Calculated properties

Crystal & Space group & Functional & Formation energy per atom [eV per atom] \\
\hline
Ni(NH3)2C2O4 & C2/c & r²SCAN+rVV10 & -0.82 \\
AlTa3C & Cmcm & r2SCAN & -0.52 \\